Calculated properties

Task: estimate the PBEsol result for the (1 0 0) Ga$_{2}$Al$_{3}$P$_{2}$As$_{3}$ surface (Imm2) (thickness t = 4.0 Å) (remark: doubtful: it includes the strain energy of another functional's geometry).
Answer: specific surface energy 0.72 J m-2